AsGePr$_{2}$ in No. 63 by r2SCAN => E$_{form}$ -1.34 eV per atom
BaSrO2 in R-3m, interstitial S by r²SCAN, against HSE06's band edges => donor ionization energy ΔE$_{D}$ from the conduction band edge 2.38 eV, acceptor charge transition level referenced to the VBM 2.91 eV, distance of the deepest charge transition level from the closer band edge 1.62 eV
Ir$_{3}$Mg$_{2}$Ti(10$\bar{1}$2) surface in No. 164 by r2SCAN => electron work function 4.57 eV
CoFe$_{5}$Ga$_{6}$ in No. 65 by r2SCAN => E$_{form}$ -0.08 eV per atom
ilmenite-type O$_{3}$TiZn in No. 148, Co$_{\mathrm{Zn}}$ defect by the study of a defect in HSE06 (with r²SCAN's lattice and size correction) => HSE06 donor ionization energy 3.60 eV, acceptor transition level of the defect above the valence band maximum (HSE06) 4.26 eV, HSE06 energy separation between the deepest defect level and the nearest band edge 1.28 eV
AlSb(110) surface by r2SCAN (remark: on (110), O next to Al, H to Sb) => r2SCAN activation energy for dissociation of adsorbed H$_{2}$O 0.77 eV, TS energy for H$_{2}$O bond scission calculated with the r2SCAN meta-GGA -0.35 eV, r2SCAN energy of H$_{2}$O fragments coadsorbed on neighboring sites -1.13 eV
CaLa$_{4}$N$_{4}$(001) surface in No. 87 by r2SCAN => E$_{surf}$ 0.63 J m⁻²
O$_{4}$SnSr$_{2}$(001) surface in No. 138 by band alignment in G0W0 (on r²SCAN's bands) => IP (G0W0, most stable surface) 6.01 eV, electron affinity from one-shot GW 0.69 eV
Ta3Sn in Pm-3n by RPBE => hydrogen adsorption energy calculated with the RPBE functional -0.955 eV, RPBE-calculated adsorption energy E$_{ads}$ for CO -2.29 eV, E$_{ads}$(H) − E$_{ads}$(CO) (RPBE) 1.33 eV
Ba6SnNb4O18 in R-3m by HSE06 => E$_{form}$ -2.89 eV per atom
GaNi$_{2}$SbZr$_{2}$ in No. 122, temperature: 300, doping: 20 by scattering in proportion to the density of states in r²SCAN with spin-orbit coupling => n-type Seebeck coefficient S (n = 10²⁰ cm⁻³, T = 300 K, scattering rate ∝ DOS) -144 μV/K, p-type Seebeck coefficient S (10²⁰ cm⁻³, 300 K, DOS-proportional scattering) 248 μV/K
AsBBa$_{3}$O$_{3}$(10$\bar{1}$3) surface in No. 194 by r2SCAN (remark: may be polar) => E$_{surf}$ 0.71 J m⁻²
NTa$_{3}$Zr$_{3}$ in No. 227 by LDA => average volume per atom 17.0 A^3/atom
ordered Ta$_{0.125}$Nb$_{0.875}$(103) surface in No. 139 by r2SCAN => E$_{surf}$ 2.56 J m⁻²
Au$_{4}$O$_{5}$Sb$_{2}$(102) surface in No. 52 by r2SCAN => E$_{surf}$ 0.36 J m⁻²
rhombohedral perovskite AlBiO$_{3}$ by G₀W₀@r²SCAN, before the exciton => one-shot GW bandgap before subtracting the exciton binding energy 4.37 eV
ordered Hf$_{0.5}$Ti$_{0.5}$N in No. 166, Mn$_{\mathrm{i}}$ defect by r2SCAN => ΔV on adding one Mn atom 17.3 Å³, Δμ$_{tot}$ of the cell upon incorporation of a single Mn atom 0.00 Bohr magnetons
HfSbZr in No. 62 by r2SCAN => E$_{form}$ -0.65 eV per atom
ScTe$_{2}$ in No. 164 by r²SCAN+rVV10 => elongation of the Wulff shape 1, flatness of the Wulff construction 1.8, area fraction of the dominant facet family in the Wulff shape 53 %, weighted surface energy of the Wulff shape 0.31 J m⁻², E$_{f}$ of a 5 nm nanoparticle -0.962 eV per atom, Wulff crystal sphericity 0.88
Cu$_{2}$GeS$_{4}$Sr in No. 154 by HSE06 => calculated min. direct gap 2.45 eV, calculated SOC-corrected band gap 2.38 eV; vs expt.: Cu2GeS4Sr (trigonal): band gap 2.8 eV
O$_{4}$Ru in No. 15 by HSE06 => calculated min. direct gap 3.62 eV
Cl$_{2}$Hg$_{2}$O$_{2}$Sr in No. 14 by r2SCAN => E$_{form}$ -1.49 eV per atom
PrPa2O6 in P-3m1 by r2SCAN (remark: 4f levels left out) => calculated band-gap energy 0.00 eV
NiPbZr half-Heusler by r²SCAN+rVV10 => average volume per atom 19.6 A^3/atom
CaMg$_{11}$Se$_{24}$Zn$_{12}$ in No. 6 by HSEsol => magnetization M 0.00 μB/atom
In$_{15}$RhS$_{16}$Te$_{8}$ in No. 8, spin-paired calculation by HSEsol => E$_{form}$ -0.53 eV per atom
Cu$_{3}$PS$_{2}$Se$_{2}$ in No. 31, Mn$_{\mathrm{Cu}}$ defect by r²SCAN, against HSE06's band edges => donor ionization energy ΔE$_{D}$ from the conduction band edge 0.48 eV, acceptor charge transition level referenced to the VBM 1.29 eV, distance of the deepest charge transition level from the closer band edge 0.48 eV
AgCF$_{3}$O$_{3}$Se in No. 148 by r²SCAN+rVV10 => average volume per atom 15.2 A^3/atom
Mg$_{8}$O$_{32}$P$_{8}$PrSr$_{3}$ in No. 1 by PBEsol => E$_{form}$ -2.73 eV per atom
B$_{3}$BaLiS$_{6}$ in No. 9 by r2SCAN => bulk modulus K 23 GPa
Ca$_{3}$Ge$_{3}$Pd(021) surface in No. 63 by r2SCAN => r2SCAN energy change on adsorption of H$_{2}$ without dissociation -0.15 eV
ordered FeGa$_{0.2}$Al$_{0.8}$ in No. 47 by r2SCAN => shear modulus of elasticity 88 GPa, Young's modulus of elasticity 217 GPa